DFT results

Compound	System	Functional	Remark	Density-of-states mass of the electrons by G0W0 [mₑ]
huntite-type TbGa3(BO3)4	start: r²SCAN, carriers: electrons	G0W0 from r2SCAN, with spin-orbit coupling where it matters, at 300 K	without spin-orbit coupling	0.37